First-principles data

At the r²SCAN+rVV10 level, a surface Zn atom (bonded to 4 O, and to O of the adsorbate; 1.1 Å below the adsorbate-free surface's top heavy atom) beside adsorbed atomic O on hydroxylated (0001) surface of wurtzite ZnO with 5.6 bridging OH groups per nm² (areal coverage of 0.92 per square nanometer) (remark: the slab has an unscreened polarization field; a bond of the surface opens) shows a shortest bond length Zn-O of 1.99 Å, a longest bond length Zn-O of 2.18 Å and a bond length Zn-O (to the adsorbate) of 2.14 Å.